First-principles data

DFT-r2SCAN gives Ti at the Ta position in intermetallic Ta2Co (space group I4/mcm) (1 in 16) a density of states within about 0.4 eV of the Fermi energy of 0.896 states/eV per atom. DFT-r2SCAN predicts that Cl substituting for Se in 2H-NbSe2 (space group P63/mmc) (1 in 16) (remark: doubtful: the cells may differ in a second way, such as a distortion that only some of them made, so their differences needn't come from the stated change) has a density of states within about 0.4 eV of the Fermi energy of 0.574 states/eV per atom. optB88-vdW predicts that intermetallic Ti2Co3Ir2Pt (space group C2/m) has a density of states within about 0.4 eV of the Fermi energy of 1.083 states/eV per atom and an enthalpy of mixing ΔH_mix from the R-3m end members Ti2Co3Ir3 and Ti2Co3Pt3 of -1.045 meV per atom. DFT-r2SCAN gives Co at the Pt position (site 1 of 2) in intermetallic Ti6Pt7Al16 (space group Fm-3m) (1 in 7) a density of states within about 0.4 eV of the Fermi energy of 0.320 states/eV per atom. DFT-PBEsol gives N at the Ge position (site 3 of 6) in Sn3Ge3Si (space group Cm) (8.33% N) a density of states within about 0.4 eV of the Fermi energy of 0.169 states/eV per atom. DFT-HSE06 gives InGa2B2Sb5 (space group Cm) a density of states within about 0.4 eV of the Fermi energy of 0.063 states/eV per atom. DFT-HSE06 gives the neutral Nb vacancy in NbWSi3C5 (space group P3m1) (40-atom cell) a density of states within about 0.4 eV of the Fermi energy of 0.164 states/eV per atom. r2SCAN+D3(BJ) gives Ti at the vanadium position in vanadium tungsten nitride (V2W3N5) (space group P-6m2) (1 in 8) (remark: doubtful: the cells may differ in a second way, such as a distortion that only some of them made, so their differences needn't come from the stated change) a density of states within about 0.4 eV of the Fermi energy of 0.335 states/eV per atom. SOGGA predicts that a neutral P-on-Ru antisite defect in cobalt ruthenium phosphide (CoRuP2) (space group P21/m) (32-atom cell) has a density of states within about 0.4 eV of the Fermi energy of 0.495 states/eV per atom. DFT-PBEsol gives Fe at the Co position (next to 9 Co and 3 Ni) in intermetallic Co3Ni2Cu3 (space group R3m) (8.33% Fe) a density of states within about 0.4 eV of the Fermi energy of 0.995 states/eV per atom, a spin polarization P close to the Fermi level of -41.77 %, a total spin magnetic moment of the cell of 21.7 Bohr magnetons and a largest local spin magnetic moment μ_spin of 2.516 Bohr magnetons. HSEsol predicts that Re at the Al position in Cr2AlC MAX phase (1 in 8) has a density of states within about 0.4 eV of the Fermi energy of 0.306 states/eV per atom, a spin polarization P close to the Fermi level of 5.25 %, a total spin magnetic moment of the cell of 25.4 Bohr magnetons and a largest local spin magnetic moment μ_spin of 2.361 Bohr magnetons. AM05 predicts that the neutral Au vacancy in gold copper indium sulfide (AuCu2InS4) (space group I-42m) (32-atom cell) (remark: doubtful: the average over energy may be far from the value at the Fermi level itself, and can even change the other way) has a density of states within about 0.4 eV of the Fermi energy of 0.626 states/eV per atom. DFT-PBEsol gives niobium oxide (NbO) (space group Pm-3m) a density of states within about 0.4 eV of the Fermi energy of 0.393 states/eV per atom. BLYP gives intermetallic HfCu4Zn (space group F-43m) a density of states within about 0.4 eV of the Fermi energy of 0.300 states/eV per atom. DFT-PBEsol predicts that Au substituting for Pd (4-fold site) in Y2Pd3AgAl4 (space group C222) (1 in 9) has a density of states within about 0.4 eV of the Fermi energy of 0.598 states/eV per atom. HSEsol predicts that intermetallic MgIr2In (space group Fm-3m) has a density of states within about 0.4 eV of the Fermi energy of 0.235 states/eV per atom. DFT-r2SCAN gives intermetallic MnGa4Al (space group I4/mcm) a density of states within about 0.4 eV of the Fermi energy of 0.473 states/eV per atom, a spin polarization P close to the Fermi level of -31.17 % and a largest local spin magnetic moment μ_spin of 2.515 Bohr magnetons. DFT (LDA) gives the neutral Sb vacancy (site 1 of 2) in Sb3Se4 (space group R-3m) (49-atom cell) a density of states within about 0.4 eV of the Fermi energy of 0.307 states/eV per atom. DFT-r2SCAN predicts that Pt at the Ag position in intermetallic AgGa2Al5 (space group C2/m) (1 in 4) has a density of states within about 0.4 eV of the Fermi energy of 0.325 states/eV per atom. DFT-PBEsol predicts that a neutral Ni-on-Fe antisite defect (7-fold site) in intermetallic Y3Fe8Ni (space group R-3m) (36-atom cell) has a density of states within about 0.4 eV of the Fermi energy of 1.052 states/eV per atom, a spin polarization P close to the Fermi level of -26.38 %, a total spin magnetic moment of the cell of 46.35 Bohr magnetons and a largest local spin magnetic moment μ_spin of 2.293 Bohr magnetons. DFT-HSE06 predicts that Ga substituting for Cu in Pd6AuCu2Sn3 (space group Pmmm) (25% Ga) has a density of states within about 0.4 eV of the Fermi energy of 0.329 states/eV per atom. SOGGA11 gives a neutral Ni-on-Co antisite (site 1 of 3) in Co5Ni2Ga (space group Amm2) (32-atom cell) a density of states within about 0.4 eV of the Fermi energy of 1.206 states/eV per atom, a spin polarization P close to the Fermi level of -51.42 %, a total spin magnetic moment of the cell of 31.73 Bohr magnetons and a largest local spin magnetic moment μ_spin of 1.588 Bohr magnetons. DFT-PBEsol predicts that rubidium nickel fluoride (Rb2NiF5) (space group P4/mmm) has a density of states within about 0.4 eV of the Fermi energy of 0.214 states/eV per atom. DFT-r2SCAN predicts that Al at the Mg position in intermetallic Mg2WPd9 (space group P4/mmm) (1 in 8) has a density of states within about 0.4 eV of the Fermi energy of 0.582 states/eV per atom. DFT-r2SCAN gives Sn at the Y position in ThSi2-type YSi2 (1 in 10) a density of states within about 0.4 eV of the Fermi energy of 0.423 states/eV per atom. DFT-r2SCAN predicts that Ta substituting for Nb (site 2 of 2) in Zr3Nb2MoN6 (space group P3m1) (1 in 8) has a density of states within about 0.4 eV of the Fermi energy of 0.385 states/eV per atom. DFT-r2SCAN gives Nb substituting for Hf in Hf2S (space group P63/mmc) (1 in 16) a density of states within about 0.4 eV of the Fermi energy of 0.498 states/eV per atom. DFT-HSE06 gives magnesium silver zinc selenide (MgAgZn2Se4) (space group I-42m) a density of states within about 0.4 eV of the Fermi energy of 0.447 states/eV per atom. DFT-PBEsol predicts that lanthanum gold gallium antimonide (La2Au4Ga3Sb) (space group P-4m2) has a density of states within about 0.4 eV of the Fermi energy of 0.491 states/eV per atom. DFT (LDA) predicts that Sc2Pt3CuSi4 (space group P-4m2) has a density of states within about 0.4 eV of the Fermi energy of 0.458 states/eV per atom. DFT (LDA) predicts that P at the Se position (3-fold site) in Chevrel-phase SrMo6Se8 (1 in 16) has a density of states within about 0.4 eV of the Fermi energy of 0.419 states/eV per atom. OFR2 gives S at the N position (site 1 of 2) in Ta3CN2 (space group P-6m2) (1 in 16) a density of states within about 0.4 eV of the Fermi energy of 0.346 states/eV per atom.